HfMgSb [I4/mmm, no. 139] | r²SCAN | theoretical density: 7.82 g/cm³ | E_hull (compound itself excluded from the hull): 35 meV/atom | cohesive energy: 4.02 eV per atom | D(E_F): 0.42 per eV per atom